Compound; Space group; Functional; Formation energy [eV/atom]
CaCdClF3; P4/nmm; r2SCAN+rVV10; -3.10
ScCs3Br6; P2_1/c, No. 14; r2SCAN+rVV10; -2.04